1. Sr<sub>3</sub>InSbO<sub>7</sub> (I4mm, no. 107): HSE06 with spin-orbit coupling valley splitting of the valence edge in HSE06 0.000 meV